crystal	symmetry	system	method	remark	result
breakdown of CHCHCCHCHCHC already adsorbed on platinum (111) into CCHCHCHC* and C2H2*	-	-	harmonic transition-state theory on optB88-vdW//rev-vdW-DF2	the same calculation in rev-vdW-DF2 missed its lab check on barriers	log10(k1/s⁻¹), forward step, T = 200 °C 0.7; log10(k1/s⁻¹), forward step, T = 300 °C 3.1; log10(k1/s⁻¹), forward step, T = 400 °C 4.7; log10(k_rev/s⁻¹) at 300 °C, per site at unit coverages 0.3
the reaction Cu(hfac)(cod)* → Cu(cyclo[CH2CH2CHCHCH2CHCHCH])(hfac)* + H* on Al-terminated θ-CuAl2(001) precovered with 3.8 CH3 per nm²	-	1.83 nm² cell, cod: 1,5-cyclooctadiene, hfac: hexafluoroacetylacetonate	rev-vdW-DF2	the surface itself rearranges; the search may have missed a lower arrangement of the layer	length of the breaking C-H bond in the transition state 1.83 Å; ν_imag of the transition state (magnitude, slab frozen) 527 cm-1; Bader charge on the adsorbate in the transition state (net) -3.15 e; ZPE correction to Ea,fwd -0.22 eV
(001)-oriented polar orthorhombic Hf0.5Zr0.5O2 (space group Pca2_1) between short-circuited nitrogen-terminated TiN(111) electrodes	-	film thickness 8 cation planes, ordered cation arrangement, misfit strain taken up by rock-salt TiN, sharp interfaces, no domain walls, P measured from cubic fluorite	LDA on r²SCAN+rVV10 geometries	the same calculation in HSE06 missed its lab check; an electrode reconstructed	n-type SBH (polarization away from the interface) 2.38 eV; Schottky barrier for electrons ΦBn (P toward the contact) 3.81 eV; hole barrier height for polarization directed away from the interface 1.66 eV; EF − EV at the interface that the polarisation points towards 0.22 eV
the reaction SiF3CH3* → SiF2CH3* + F* on Si/Ti-terminated C54-TiSi2(131) (axes a < b < c)	-	-	RPBE//rev-vdW-DF2	DFT didn't follow the whole path	transition-state energy relative to the adsorbed reactant 0.54 eV; transition-state energy relative to the gas-phase reactant 0.35 eV
SiC	P63mc, #186	wurtzite, uniaxial tension along [0001], all other stress components relaxed	DFT (r2SCAN)	-	true tensile stress σ at ε = 1% 5.60 GPa; true tensile stress σ at ε = 2.5% 13.5 GPa; true tensile stress σ at ε = 5% 25.4 GPa; true tensile stress σ at ε = 7.5% 35.1 GPa; true tensile stress σ at ε = 10% 42.5 GPa; true tensile stress σ at ε = 12.5% 47.0 GPa
the reaction MoH2Cp2(g) + 9 O2(g) → Mo(s) + 8 CO2(g) + 2 CO(g) + 6 H2(g)	-	-	optB88-vdW//rev-vdW-DF2	this method missed its lab check, putting depositions too far uphill	ZPE-uncorrected reaction energy (electronic energies only) -34.47 eV; ΔG at 200 °C with each gas at 1 bar -38.75 eV; ΔG at 300 °C with each gas at 1 bar -39.48 eV; ΔG at 400 °C with each gas at 1 bar -40.23 eV
amorphous oxide of In and Zn in the atomic ratio 1:2	-	In atom (bonded to 6 O at 2.13 to 2.42 Å), quenched, defect-free, sample ID 7	LAK on r²SCAN geometries	such values missed their lab check, which had only other elements; a learned potential made the glass; the sign means little, as η is near 1	¹¹⁵In NMR quadrupolar coupling parameter C_Q -175 MHz
amorphous In-Ga-Zn oxide (In:Ga:Zn = 2:1:2)	-	Zn atom (bonded to 4 O; 3.93 Å from the defect) at an O vacancy (charge 0; the missing O was bonded to 2 In and 2 Ga; nearest metals In at 1.9 Å, Ga at 2.1 Å, Ga at 2.2 Å, In at 2.4 Å and Zn at 2.9 Å)	DFT (r2SCAN)	not checked against measurements; a learned potential made the glass; it may ionize in a larger cell; with the core hole its sign may differ	initial-state Zn 1s binding energy relative to the average for zinc in the defect-free film 0.40 eV; initial-state Zn 1s core-level binding energy shift relative to the same atom in the defect-free structure 0.07 eV
Si(100)-(2×1), with one H on each dimer atom	-	reaction Si-H* + MgCp2 → Si-C5H5* + MgH(C5H5) (ligand's swap with surface hydrogen), 1.18 nm² cell	r²SCAN+rVV10	not checked against measurements	E(TS) − E(adsorbed reactants) 1.65 eV; TS energy relative to isolated reactants 1.14 eV; reverse barrier height measured from the adsorbed product state 0.23 eV; overall barrier for reaction and desorption, taken as the largest uphill energy difference from any earlier to any later state 1.75 eV
the reactant complex of the gas-phase ligand exchange WH3Cl3 + BH3 → WH4Cl2 + BH2Cl	-	singlet	ωB97M-V//ωB97X-D3(BJ)	not checked against measurements	ΔH_298 with respect to the isolated reactants -68.5 kJ mol⁻¹
amorphous SiO2 with 4.1 OH per nm²	-	band of the antisymmetric Si-O stretch of O bonded to two Si (one mode per cell) at the reacting site after the step O-H* + SiH3(NiPr2) → O-SiH3* + HNiPr2, 1.5 nm² cell	DFT (PBEsol)	not checked against measurements; one small patch, and a learned potential made the glass; the product may have lower forms; rough, from few k-points	IR intensity per cell summed over both in-plane directions 370 km/mol
N2H4/fluorinated m-ZrO2(-111) (18.0 F nm⁻²)	-	0.75 intact molecules per nm²	RPBE-D3//r²SCAN+rVV10	not checked against measurements; the surface is metastable, as it has a lower form; a bond of the surface opens	adsorption energy (negative if bound) -1.23 eV